First-principles data

Crystal & Functional & Remark & Reaction energy for dissociation at 0 K [eV] \\
\hline
SH⁺ + Te dissociation channel of gaseous Te(SH)⁺ & ωB97M-V//ωB97X-D3(BJ) & not checked against measurements; a ground state's spin is unsure & 4.11 \\
the gas-phase dissociation WOCl4(OMe2)⁻ → WCl4(OMe2) + O⁻ & ωB97M-V//ωB97X-D3(BJ) & not checked against measurements & 7.74 \\
the gas-phase dissociation ZnMeCl⁻ → ZnMe + Cl⁻ & ωB97M-V//ωB97X-D3(BJ) & not checked against measurements & 1.26 \\
the gas-phase dissociation RuOF2⁻ → RuF2 + O⁻ & ωB97M-V//ωB97X-D3(BJ) & not checked against measurements; unsure, as CCSD(T) disagrees & 5.16 \\